Formula & Symmetry & Theory & Result \\
\hline
Cd4S3Te & P3m1, No. 156 & HSE06 & calculated widest gap near the Fermi level 0.710 eV; calculated gap between filled and empty levels 0.710 eV \\
ZrAsPS6 & Pm, No. 6 & PET-OMAD-S (machine-learned potential) & transverse speed of sound in a polycrystal 1.890 km/s; elastic Debye temperature 212.8 K \\